DFT results

With LDA on r2SCAN+rVV10 geometries, we obtain for a freestanding (-201)-oriented film of θ-phase Al2O3 (C2/m, 6 cation layers thick) (indexed on a 11.8 × 2.9 × 5.6 Å cell, 2×1 cell, with 4 H2O taken up on each face per 41 Å² cell) (remark: not checked against measurements; some molecules are loosely bound and turn easily; sensitive to the arrangement of H) a magnitude of the vacuum potential step across the slab of 0.00 eV.